First-principles data

LAK on r2SCAN geometries run on amorphous multicomponent oxide with In, Ga and Zn cations in a mole ratio of 2:1:2, O atom (neighbours Zn at 2.03 Å (which has 4 O), In at 2.18 Å (5 O), In at 2.19 Å (5 O), In at 2.21 Å (5 O); 2.37 Å from the defect) at an O vacancy holding two H (charge +1; as two H on metals; the missing O was bonded to 3 In and 1 Zn; nearest metals In at 2.0 Å, Zn at 2.1 Å, In at 2.3 Å, In at 2.5 Å and Zn at 3.6 Å) (remark: a learned potential made the glass; the structure isn't a minimum in HSE06; this form is never the stable one in HSE06) finished: s contribution to the local spin moment in the PAW sphere = 0.003 electrons, α minus β p-electron population in the atom's PAW sphere = 0.078 electrons
HSE06 on r2SCAN geometries run on a-InGaZnO4 model prepared by cooling at 3 K/ps, Zn atom (neighbours O at 1.97, 1.97, 2.07 and 2.14 Å; H at 1.70 Å; nearest metal Zn at 2.87 Å; 1.7 Å from the defect) at interstitial H (charge 0; as H on metal; nearest metals Zn at 1.7 Å, Zn at 1.8 Å, Ga at 2.9 Å, Zn at 3.4 Å and Zn at 3.5 Å) (remark: a learned potential made the glass; the isotropic part lacks core polarization; this form is never the stable one in HSE06) finished: contact hyperfine coupling to the Zn-67 nucleus = -52.7 MHz, ⁶⁷Zn hyperfine coupling A_xx (smallest-magnitude principal value) = -34.3 MHz, ⁶⁷Zn hyperfine coupling A_yy (intermediate-magnitude principal value) = -53.5 MHz, ⁶⁷Zn hyperfine principal value (largest in magnitude) = -70.5 MHz
ωB97M-V/SMD//B3LYP-D4 run on third transition state in the aqueous cleavage of the Ge-O bond of Ge(OH)3-OGeH3 (a cluster model of GeO2) by HF with H3O⁺, 3 further explicit waters, etchant at 1 mol/L, its parts already together, associative path; at this point: Ge-O breaks finished: Ge-O WBO (bond to leaving group) = 0.05, IAO atomic charge at the Ge centre = 1.84 e, intrinsic atomic orbital (IAO) charge of the departing oxygen = -0.83 e
PBEsol on r2SCAN+rVV10 geometries run on short-circuited CoSi2/o-ZrO2/CoSi2 heterostructure (polar Pca2_1 phase, Si-terminated electrodes, all layers (001)-oriented), monodomain ferroelectric 8 cation layers thick, CoSi2 (CaF2 structure) constrained to its in-plane lattice, abrupt interfaces, polarization with respect to Fm-3m fluorite (remark: the same calculation in r2SCAN+rVV10 missed its lab check; includes any change in the interface's bonding) finished: change in electron Schottky barrier height on polarization reversal (P away from minus toward the electrode) = 0.01 eV
optB88-vdW on rev-vdW-DF2 geometries run on TiO2 (anatase, (101) surface, no adsorbates), ordered monolayer of the phosphonic acid C11H25O3P (R-PO(OH)2 → RPO3H* + H*, R = undecyl, H* on a surface anion), molecules packed at 5.17 per nm², 2 to a cell (remark: this kind of calculation missed its lab check; such changes were mostly too negative; protons moved, so the layer isn't quite the equation's product) finished: work function change upon coating (vacuum level shift, no band bending) = -1.46 eV
DFT (r2SCAN) run on tetragonal (P42/nmc) Hf0.5Zr0.5O2 with Mg on 3.12% of the cation sites and compensating vacancies on 1.56% of the O sites, clamped to the polar phase's (111) plane at -3% biaxial strain, in its own lowest orientation, one quasi-random Zr16Hf15MgO63 cell (remark: not checked against measurements; the tetragonal cell is distorted, and is tetragonal only on average) finished: mean electronic dielectric constant = 4.68
B3LYP-D4/C-PCM run on second transition state in the aqueous cleavage of the Si-Si bond of Si(OH)F-Si on an edge of a ten-atom cage cut from silicon and capped with H, as on a (100) face (a cluster model of silicon) by HF2⁻, 3 further explicit waters, etchant at 1 mol/L, associative path; at this point: Si-Si breaks finished: Si–Si_LG distance (LG: leaving group) = 3.677 Å, imaginary-mode frequency ν_i (magnitude) = 32 cm-1
ωB97M-V//ωB97X-D3(BJ) run on the gas-phase ion-pair formation e⁻ + SiMe3(OMe) → SiMe3⁺ + OCH3⁻ + e⁻ (remark: not checked against measurements) finished: thermochemical reaction threshold ΔE(0 K) = 9.66 eV
r2SCAN+rVV10 run on polar orthorhombic Hf0.5Zr0.5O2 (space group 29) with cation-site La at 6.25% and compensating O vacancies on 1.56% of the O sublattice, +3% biaxial strain relative to the polar phase's (111) plane, lowest-energy orientation for this phase, one Hf15Zr15La2O63 SQS cell finished: ECN of La = 6.6, average bond length of La = 2.420 Å, ECN of Hf = 6.5, average bond length of Hf = 2.141 Å, ECN of Zr = 6.2, average bond length of Zr = 2.144 Å
PBE0-D3(BJ) on r2SCAN+rVV10 geometries run on C96H54 model of a-C:H at 36 at% H, one NH3 molecule, deepest energy well in a single cell, centered 2.12 Å from the closest atom of the undisturbed matrix, with a closest contact of 2.11 Å between H and C (remark: not checked against measurements; the glass is a bond-switching model; for the intact gas, which may also react with the glass) finished: insertion energy (from the gas phase, negative when bound) = -0.08 eV
HSE06-D3(BJ)//r2SCAN+rVV10 run on amorphous HfO2 with 6.7 OH per nm², tetrakis(dimethylamido)hafnium adsorbed on a full inhibitor layer of methanesulfonic acid (bound by MeSO3H + OH* → CH3SO3* + H2O; 4.2 per nm²), 1.19 nm² cell (remark: not checked against measurements; one patch of a glass that a learned potential made) finished: molecular adsorption energy, E(surface + molecule) − E(surface) − E(molecule) = -0.94 eV
r2SCAN+rVV10//rev-vdW-DF2 run on Co(CO)2(NO)* → Co(CO)2* + NO* on Al/Co-terminated CoAl(110) (remark: the same calculation in rev-vdW-DF2 missed its lab check; the energy of spin polarization is rev-vdW-DF2's; the slab's lower magnetic state isn't used) finished: forward barrier E_a,fwd, referenced to the adsorbed reactant = 0.82 eV
PBE0-D3(BJ)//ωB97X-D3(BJ) run on unimolecular gas-phase decomposition of RhI(CO)2 to RhI(CO) + CO (remark: not checked against measurements; a ground state's spin is unsure) finished: bond dissociation energy D_0 = 2.00 eV
r2SCAN+rVV10 run on amorphous SiBCN network in which 8% of the atoms are hydrogen (simulation cell Si28B24N54C8H10), reaction B-N + NH3 → B-NH2 + H-N of one molecule with one B-N bond, at one representative 1.45 Å bond, attacked B coordinated to 2 N and 1 C, leaving N coordinated to 1 B and 2 Si at 104° and 116° to that bond (remark: the glass is a bond-switching model; other bonds change too; this glass's gap and easiest reactions may be those of defects) finished: zero-point energy correction to the pre-reaction complex energy (relative to the free gas and the empty glass) = 0.16 eV
DFT (r2SCAN) run on a-InGaO (In:Ga = 1:1), O atom (bonded to 3 In and 1 Ga; to 2 In and 1 Ga without the defect; 3.31 Å from the defect) at an O vacancy (charge 0; the missing O was bonded to 2 In and 1 Ga; nearest metals Ga at 1.5 Å, In at 1.7 Å, In at 2.7 Å, Ga at 3.1 Å and Ga at 3.2 Å) (remark: such values missed their lab check; a learned potential made the glass) finished: ¹⁷O quadrupole coupling constant (C_Q) = 4.19 MHz, asymmetry parameter of the nuclear quadrupole interaction = 0.45
DD-r2SCAN run on zinc-blende Si0.5Ge0.5, fluorine at an interstitial site paired with a germanium vacancy defect, alloy with ordered site occupancy, spin-only moment 0 μ_B at charge state +1, 1 μ_B at charge state 0 (remark: the same atoms are lower as another defect; one charge is never the lowest (negative U); such values missed their lab check) finished: 0 K emission peak width (FWHM) for capture of a CBM electron by the +1 charge state = 0.10 eV
hybrid DFT (HSE06) run on zinc-blende boron monophosphide (space group F-43m, #216), chlorine at an interstitial site finished: d_NN(Cl–B) at q = +1 = 1.71 Å, d_NN(Cl–B) at q = 0 = 1.71 Å, d_NN(Cl–B) at q = -1 = 1.76 Å
ωB97M-V//ωB97X-D3(BJ) run on gaseous MnOBr, name: bromooxomanganese finished: O 2p character of the excess-electron orbital in the relaxed anion = 82 %, Mn 3d character of the excess-electron orbital in the relaxed anion = 10 %, portion of the geometry-optimised anion's extra-electron orbital falling outside the shells occupied in the free atoms = 7 %, excess-electron orbital RMS radius (optimised anion) = 1.4 Å
rev-vdW-DF2//r2SCAN+rVV10 run on bare Mo(110), reaction Mo(PhEt)2 → Mo(PhEt)* + PhEt* (Mo(PhEt)2 = bis(ethylbenzene)molybdenum) at a full inhibitor layer of ethanol (bound by EtOH → C2H5O* + ½ H2; 5.9 per nm²), 1.54 nm² cell (remark: not checked against measurements; from a constrained structure, not a true saddle; the inhibitors move aside, over an unknown barrier; the top may be a constrained point on the way into the layer) finished: apparent activation energy relative to the separated reactants = 3.76 eV, activation energy E_a referenced to the adsorbed state = 4.19 eV, shift of the transition-state energy by the inhibitor, inhibited less uninhibited surface, each at its best site = 6.66 eV
RPBE run on SiC (carborundum) (space group P6_3mc, #186), 4H, biaxial tension, ε_xx = ε_yy, σ_zz = 0, z ⊥ (10-10) (remark: not checked against measurements; in r2SCAN an instability sets in before the peak) finished: ideal biaxial tensile strength σ_id (first peak in true stress) = 41.8 GPa, in-plane equibiaxial strain ΔL/L_0 at the stress peak = 18 %
rev-vdW-DF2 run on a bilayer of MoSSe (S-Mo-Se from the bottom) on MoSSe (Se-Mo-S from the bottom) in AbA CbC stacking, sites lettered from the bottom, anions in capitals (remark: not checked against measurements; sensitive to the choice of valence shells) finished: total energy minus that of the AbA BaB stacking sequence = 8.35 meV per unit cell, vdW gap d_vdW (atomic plane to atomic plane) = 3.007 Å
rev-vdW-DF2 on r2SCAN+rVV10 geometries run on Ni on free-standing pristine 1L 1H-MoS2 under +6% biaxial strain (tensile) (remark: not checked against measurements) finished: activation energy for penetration of the sheet from the site where it lands = 1.47 eV
B2GP-PLYP-D3(BJ)//ωB97X-D3(BJ) run on O-atom loss on electron ionization of gaseous SbOF2 (products: SbF2⁺ + O + 2 e⁻) (remark: not checked against measurements) finished: thermochemical reaction threshold ΔE(0 K) = 11.71 eV
DFT (PBEsol) run on hexagonal barium titanium selenide, geometry optimized at the r²SCAN level (remark: without dispersion, so weakly bound layers or chains may lie too far apart) finished: ballistic conductance per unit area across the (0001) plane = 0.192 ×10¹⁵ S/m², ballistic conductance per unit area across the (10-10) plane = 0.0858 ×10¹⁵ S/m², ballistic conductance per unit area across the (11-20) plane = 0.0868 ×10¹⁵ S/m², ballistic conductance per unit area across the (10-11) plane = 0.160 ×10¹⁵ S/m²
r2SCAN+rVV10 run on polar o-HfO2 with 6.25% of the cations replaced by Si, film orientation (001), biaxial strain 0%, alloy model: one Hf30Si2O64 SQS, domain state: single, tensor axes: 1 = long axis, 3 = P direction from the fluorite reference (remark: not checked against measurements) finished: e33 = -1.92 C/m2, e31 = -2.48 C/m2, e32 = -1.60 C/m2, e15 = -0.58 C/m2, e24 = 0.73 C/m2
harmonic transition-state theory on r2SCAN+rVV10//rev-vdW-DF2 run on the reaction Al(CH3CH(CH2)CH3)3Br* + TiBr3* → Al(CH3CH(CH2)CH3)2Br* + Ti(CH3CH(CH2)CH3)Br3* on Al-terminated Al3Ti(110) (remark: the same calculation in rev-vdW-DF2 missed its lab check on barriers; may include the slab's own magnetism; the program warned about an electronic state) finished: 200 °C forward rate constant per site at unit coverages, log10(k/s⁻¹) = 4.2, 300 °C forward rate constant per site at unit coverages, log10(k/s⁻¹) = 5.6, 400 °C forward rate constant per site at unit coverages, log10(k/s⁻¹) = 6.5
PBE0-D3(BJ)//ωB97X-D3(BJ) run on reaction SiFClBrI(g) + e⁻ → SiFClBr(g) + I⁻(g) (remark: not checked against measurements) finished: thermochemical reaction threshold ΔE(0 K) = 0.14 eV
r2SCAN ΔSCF on HSE06 geometries run on a-HfO2 on a-Al2O3, O atom (bonded to 1 H at 0.96 Å and 2 Al at 1.89 to 1.99 Å; bonded to the added H; 2.6 Å into the amorphous Al2O3 from the interface) at interstitial H (charge +1; 1.9 Å into the amorphous Al2O3 from the interface) in a stack (remark: atoms' shifts narrowly missed their lab check; one small model of the interface) finished: O 1s core-level shift (CLS) referenced to the same atom in the defect-free cell = 2.70 eV
RPBE//rev-vdW-DF2 run on Rh(CF3C(O)CC(CF3)O)* → Rh* + CF3C(O)CC(CF3)O* on Rh(111) finished: forward barrier E_a,fwd, referenced to the adsorbed reactant = 0.24 eV
transition-state theory on ωB97M-V//r2SCAN+rVV10 run on hydroxylated monoclinic ZrO2(-111), with 4.5 bridging OH per nm², carrying the product of O-H* + Ru(tmm)(CO)3 → O-Ru(CO)3(tmm·H)*, reaction Ru(CO)3(tmm·H)* + H2 → Ru(CO)2(tmm·H)(H2)* + CO, 1.33 nm² surface unit cell, gas-phase pressure of 10 Pa (remark: not checked against measurements; a lower path may exist; the ligand could probably leave far faster unaided) finished: Arrhenius E_a of the reaction from the adsorbed state at 250 °C = 0.92 eV, log10 of the first-order rate constant for reaction of the adsorbed species, in s⁻¹, at 250 °C = 5.4, common logarithm of the rate coefficient for the reverse process (per second) at 250 °C = 10.6, log10 of the probability of reaction per gas-surface collision at 250 °C = -8.0
TASK on r2SCAN+rVV10 geometries run on a shorted capacitor of polar (Pca21) Hf0.5Zr0.5O2 (001) between Si-ended CoSi2(001) electrodes, 8 cation planes thick, ordered alloy, fluorite-type CoSi2 strained to fit the film, abrupt single-domain model, polarization counted from cubic fluorite, with 1 O removed for each outermost cation at its top interface, polarized toward the top interface (remark: not checked against measurements; the electrode is strained by up to 5.1%) finished: change in the top electron barrier on going from the stoichiometric to the off-stoichiometric interface = -1.42 eV
DFT (r2SCAN) run on PtAl2 (platinum dialuminide) (space group Fm-3m, #225), one H atom captured by the Pt monovacancy, nearest neighbors of H: 2 Al finished: QTAIM atomic charge q(H) = -0.90 e, V_Bader(H) = 10.2 Å³